{"formula": "K5AuI2Br2", "sg": "Cm", "xc": "vdW-DF3-opt1", "remark": "doubtful: it includes the strain energy of another functional's geometry", "energy of mixing from K5AuI4 and K5AuBr4 in the C2/m structure [meV/atom]": 4.450}